| Crystal | Case | Method | Remark | Number of free carriers per dopant atom in the host bands |
|---|---|---|---|---|
| Hf-doped Zn2SnO4 (P4122), 12.5% Hf_Zn, 3.1×10²¹ cm⁻³ | neutral dopant in a periodic supercell, site coordinated by 6 O, undoped r2SCAN lattice parameters, site symmetry 1, without SOC | TASK on r2SCAN geometries | not checked against measurements; another form is close in energy, and other methods may prefer it; one dopant per cell can't show mixed charge states | 0.00 |
| SnO2 (P42/mnm) with Te on 4.17% of the Sn sites (1.1×10²¹ cm⁻³) | periodic array of neutral dopants, at the undoped r2SCAN lattice, no spin-orbit coupling | LAK on r2SCAN geometries | not checked against measurements; one dopant per cell can't show mixed charge states | 0.00 |
| F-43m InAs containing 2.8×10²⁰ cm⁻³ of N_As defects (1.56% of As sites) | neutral dopant repeated periodically, cell clamped at the dopant-free r2SCAN+rVV10 lattice, SO coupling ignored | LAK on r2SCAN geometries | not checked against measurements | 0.00 |
| titanium-doped germanium (Fd-3m) with a substitutional dopant concentration of 6.8×10²⁰ cm⁻³ (1.56 at.%) | periodic charge-neutral doping, pristine r2SCAN lattice constants, SOC not included, using the L-valley conduction band edge | LAK on r2SCAN geometries | not checked against measurements | 0.00 |
| GaSb (F-43m) with C on 1.56% of the Ga sites (2.7×10²⁰ cm⁻³) | periodic array of neutral dopants, at the undoped r2SCAN+rVV10 lattice, no spin-orbit coupling | LAK on r2SCAN geometries | not checked against measurements; one dopant per cell can't show mixed charge states | 0.00 |
| 2H-phase MoS2 (P63/mmc) with 1% Se-for-S substitution (dopant concentration 3.7×10²⁰ cm⁻³) | layered bulk, neutral dopants in a periodic supercell, undoped r2SCAN+rVV10 lattice parameters, without SOC | LAK on r2SCAN+rVV10 geometries | not checked against measurements | 0.00 |
| heavily F-doped GaN (P6₃mc) at a doping level of 6.1×10²⁰ cm⁻³ (1.39% of N replaced) | periodic charge-neutral dopants, lattice of the undoped crystal from r2SCAN, site point group m, no spin-orbit coupling | r2SCAN | not checked against measurements; another form is close in energy, and other methods may prefer it; one dopant per cell can't show mixed charge states | 0.00 |
| P-4m2 phase of InAlP2 with tin substituted for 6.25% of its aluminum atoms (6.8×10²⁰ dopants per cm³) | ordered alloy, periodic dopants in charge state q = 0, undoped lattice parameters from r2SCAN, w/o SOC | HSE06 on r2SCAN geometries | not checked against measurements; one dopant per cell can't show mixed charge states | 0.00 |
| 4H-SiC:S (P63mc, [S] = 1.3×10²¹ cm⁻³, 2.78% of Si sites) | neutral dopants in a periodic cell, on a hexagonal site adjacent to 4 C, pure-host r2SCAN lattice, site symmetry m, spin-orbit coupling excluded | HSE06 on r2SCAN geometries | not checked against measurements; another form is close in energy, and other methods may prefer it; one dopant per cell can't show mixed charge states | 0.00 |
| 2H-phase MoS2 (P63/mmc) with 4.17% Fe-for-Mo substitution (dopant concentration 7.7×10²⁰ cm⁻³) | bulk layered, fixed cell of the undoped crystal (r2SCAN+rVV10), periodic neutral dopants, C2v site, SOC excluded | LAK on r2SCAN+rVV10 geometries | not checked against measurements; another form is close in energy, and other methods may prefer it; one dopant per cell can't show mixed charge states | 0.00 |
| α-phase Ga2O3 (space group R-3c) with 6.25% of the Ga atoms replaced by W (2.6×10²¹ cm⁻³) | regularly spaced neutral dopants, constrained to the pristine r2SCAN cell, no SO coupling | TASK on r2SCAN geometries | not checked against measurements; one dopant per cell can't show mixed charge states | 0.00 |
| 2H-phase WS2 (P63/mmc) with 4.17% Ru-for-W substitution (dopant concentration 7.7×10²⁰ cm⁻³) | bulk layered, fixed cell of the undoped crystal (r2SCAN+rVV10), periodic neutral dopants, C2v site, SOC excluded | LAK on r2SCAN+rVV10 geometries | not checked against measurements; another form is close in energy, and other methods may prefer it; one dopant per cell can't show mixed charge states | 0.00 |
| cubic SiC (3C, F-43m) with 6.25% of the carbon atoms replaced by titanium (3.0×10²¹ cm⁻³) | periodic impurity array (q = 0), undoped r2SCAN latt. params., site sym. 3m, w/o SOC | TASK on r2SCAN geometries | not checked against measurements | 0.00 |
| F-43m GaAs containing 3.4×10²⁰ cm⁻³ of Y_Ga defects (1.56% of Ga sites) | regularly spaced neutral dopants, constrained to the pristine r2SCAN cell, no SO coupling | r2SCAN | not checked against measurements | 0.00 |
| P-4m2 phase of Si3Ge with titanium substituted for 6.25% of its germanium atoms (7.5×10²⁰ dopants per cm³) | ordered alloy, periodic dopants in charge state q = 0, undoped lattice parameters from r2SCAN, w/o SOC | TASK on r2SCAN geometries | not checked against measurements | 0.00 |
| 2H-phase MoTe2 (P63/mmc) with 2% Re-for-Mo substitution (dopant concentration 2.6×10²⁰ cm⁻³) | bulk layered, fixed cell of the undoped crystal (r2SCAN+rVV10), periodic neutral dopants, C2v site, SOC excluded | LAK on r2SCAN+rVV10 geometries | not checked against measurements; another form is close in energy, and other methods may prefer it; one dopant per cell can't show mixed charge states | 0.00 |